Task: estimate the HSE03 result for FePt2Ni intermetallic (space group P4/mmm, no. 123) (+1% biaxial strain parallel to (001), zero out-of-plane strain).
Answer: lowest q = 0 optical phonon frequency ν_opt (minus sign if imaginary) 102.6 cm^-1

Q: What does r2SCAN meta-GGA give for gold copper fluoride (AuCuF6) (space group R-3, no. 148) (shear strain of +4.5% between the [0001] and [11-20] directions) (remark: doubtful)?
A: The lowest q = 0 optical phonon frequency ν_opt (minus sign if imaginary) is 59.59 cm^-1.